Computed values

| crystal | system | theory | remark | result |
|---|---|---|---|---|
| gas-phase ligand exchange MoH2(EtCp)2 + AlCl3 → MoH(EtCp)2Cl + AlHCl2 | - | ωB97X-D3(BJ) | - | ΔrS(298 K, 1 bar) 2.0 J/(mol K); reaction zero-point energy change ΔE_ZPE -0.9 kJ mol⁻¹ |
| cubic indium oxide | N–Mo defect pair (NO–MoIn), charge +1, spin 1/2, on the In site with 6 O at a mean 2.19 Å, about C1 symmetry, nucleus: Mo with 1 N at 1.76 Å and 5 O at 1.99 to 2.21 Å, part of the defect and with the most spin | r2SCAN on HSE06 geometries | transition-metal guests' couplings missed their lab check; the orbital term is left out, and may be large | ⁹⁵Mo Fermi-contact hyperfine constant 94.1 MHz; molybdenum-95 axial hyperfine coupling b (A∥ = a + 2b) 29.6 MHz |
| amorphous As2Se3 | reaction Se-Se + H2O → Se-OH + H-Se of one molecule with one Se-Se bond, at one 2.37 Å bond picked as typical, with the attacked Se bonded to 1 Se and 1 As, and the leaving Se to 1 Se and 1 As at an angle of 101° to the bond, in the product | r2SCAN+rVV10 | a learned potential made the glass | interatomic distance between the attacked and leaving selenium atoms 3.20 angstrom; distance between the attacked Se and the O of the molecule 1.83 angstrom; O–H distance (O from the molecule, H the transferred atom) 4.67 angstrom; Se···H distance (leaving atom to transferred atom) 1.49 angstrom |
| gaseous SiF3(dmp) | name: (3-dimethylaminopropyl)trifluorosilane | G0W0@ωB97X-D3(BJ)//ωB97X-D3(BJ) | - | vertical ionization energy from occupied level 19 (counted from the HOMO, degenerate levels as one) 17.3 eV; vertical ionization energy from occupied level 20 (counted from the HOMO, degenerate levels as one) 17.8 eV; vertical ionization energy from occupied level 21 (counted from the HOMO, degenerate levels as one) 18.7 eV; vertical ionization energy from occupied level 22 (counted from the HOMO, degenerate levels as one) 19.6 eV |
| non-crystalline In–Ga–Zn oxide with [In]:[Ga]:[Zn] = 3:2:1 | Ga atom (bonded to 4 O; 3.70 Å from the defect) at an O vacancy (charge +2; the missing O was bonded to 1 In, 1 Ga and 2 Zn; nearest metals In at 2.2 Å, Zn at 2.3 Å, Ga at 2.5 Å, Zn at 2.6 Å and In at 3.6 Å) | r2SCAN | such values missed their lab check; a learned potential made the glass; includes a lasting rearrangement of the glass | ⁷¹Ga quadrupole coupling constant (C_Q) 3.7 MHz; quadrupolar asymmetry parameter ηQ 0.76 |
| SiO2(101) (α-cristobalite) with a surface hydroxyl density of 4.9 nm⁻² in the form of single silanols | etch step (*O)SiF3 + HF(g) + NH3(g) → *OH + NH3(g) + SiF4(g) (HF breaking the last Si-O back bond, with NH3 as the proton's relay; once the site has reacted with 2 HF), 1.63 nm² surface cell | transition-state theory on ωB97M-V//r2SCAN+rVV10 | r2SCAN+rVV10 missed its lab check on barriers; a higher saddle may lie on the way; a lower path may exist; the products lie above the transition state | log10 of the first-order rate constant in s⁻¹ for reaction of the adsorbed reactant at 25 °C -0.6; log10 of the first-order rate constant in s⁻¹ for reaction of the adsorbed reactant at 250 °C 5.3; log10 of the first-order rate constant in s⁻¹ for reaction of the adsorbed reactant at 600 °C 8.5 |
| In-Zn-O in the amorphous phase (In:Zn at. ratio 1:2) | Zn atom (bonded to 3 O; to 4 O without the defect; 2.04 Å from the defect) at an O vacancy (charge 0; the missing O was bonded to 5 Zn; nearest metals Zn at 1.7 Å, Zn at 1.8 Å, Zn at 2.0 Å, Zn at 2.1 Å and Zn at 2.5 Å) | HSE06 on r2SCAN geometries | such values missed their lab check; a learned potential made the glass; it may ionize in a larger cell | nuclear quadrupole coupling constant C_Q of ⁶⁷Zn 27.8 MHz |
| B at the Cu(111)/α-quartz SiO2(0001) coincidence interface with O-terminated SiO2 | areal solute density 1/0.66 nm⁻², commensurate 4:1 surface cells, θ = 0°, ε(SiO2) = 2.8%, 2.8% | r2SCAN | not checked against measurements; an idealized interface, with no sites tried inside the SiO2; the fracture surfaces are metastable; the conductor would break within itself first; the bare oxygen-rich face may have a lower form | interstitial-solute segregation energy to the Cu fracture surface from bulk copper (negative for favorable segregation) -1.25 eV |
| cubic gallium arsenide | H–As defect pair (H_i–As_Ga), spin-polarized, total moment 1 μB at charge state 0 and 0 μB at charge state -1 | DD-r2SCAN | one charge is never the lowest (negative U); such barriers missed their lab check, and real ones can be far lower | classical activation energy for electron capture at charge 0, from the CC diagram 0.07 eV; non-radiative electron-capture barrier by Marcus theory, starting from charge state 0 0.07 eV; Marcus-theory energy barrier to hole capture, initial charge -1 2.26 eV |
| product complex of the gas-phase ligand exchange Sb(N(CH3)2)3 + Al(CH3)3 → Sb(N(CH3)2)2(CH3) + Al(N(CH3)2)(CH3)2 | singlet spin state | r2SCAN-D4//ωB97X-D3(BJ) | not checked against measurements | H − H(separated reactants) at 298 K -195.4 kJ mol⁻¹ |
| non-polar orthorhombic (Pbcn) HfO2 with Pr on 6.25% of the cation sites and compensating vacancies on 1.56% of the O sites | stress-free, one quasi-random Hf30Pr2O63 cell | PBEsol | not checked against measurements | energy relative to the polar o-phase (Pca2_1) 76.6 meV per formula unit |
| Ca interstitial in a-Zr2Al2O7 | charge state +2, averaged over the lowest-energy site in each cell | r2SCAN | this method missed its lab check; a learned potential made the glass | shortest Ca–X distance (X = any atom) 2.20 angstrom |
| initially bare m-ZrO2(-111) after adsorption of 3.0 HF/nm² | 1.33 nm² surface cell | rev-vdW-DF2//r2SCAN+rVV10 | a rebuilt layer, which a real surface needn't reach | vacuum potential energy step change from the unmodified surface, relative to the deep-slab potential -0.23 eV |
| (01-12) face of α-AlF3 after addition of one AlF3 formula unit | ligand transfer F* + Zn(acac)2 → acac* + ZnF(acac), which hands acac to the added Al atom (originally bonded to 5 F), 1.92 nm² surface cell | rev-vdW-DF2//r2SCAN+rVV10 | not checked against measurements; the product has a lower form | energy of reaction between the separated reactants and the separated products 0.21 eV |
| OH-terminated α-Al2O3(1-102) with terminal and bridging OH densities of 4.1 and 4.1 nm⁻², respectively | surface Al atom (bonded to 5 O, and to O of the adsorbate; 1.6 Å below the adsorbate-free surface's top heavy atom; one of 2 alike) beside reacted acetylacetone (enol) (split into C5H7O2 (on Al) and H (on O)), at a coverage of 0.82/nm² | HSE06 ΔSCF on r2SCAN+rVV10 geometries | other products may be lower | XPS chemical shift of Al 2p3/2 from the substrate component 0.55 eV |
| non-crystalline In–Ga–Zn oxide with [In]:[Ga]:[Zn] = 1:1:2 | O atom (neighbours Ga at 1.88 Å (which has 4 O), Zn at 1.99 Å (4 O), Zn at 2.01 Å (4 O), Zn at 2.02 Å (4 O); 2.99 Å from the defect) at an O vacancy holding one H (charge +1; as H on metal; the missing O was bonded to 2 Ga and 1 Zn; nearest metals Ga at 1.8 Å, Zn at 2.2 Å, Ga at 2.9 Å, Zn at 3.1 Å and Zn at 3.2 Å) | HSE06 on r2SCAN geometries | such values missed their lab check; a learned potential made the glass; includes a lasting rearrangement of the glass | electric quadrupole coupling constant C_Q of the O-17 nucleus -3.07 MHz; quadrupolar asymmetry parameter ηQ 0.42 |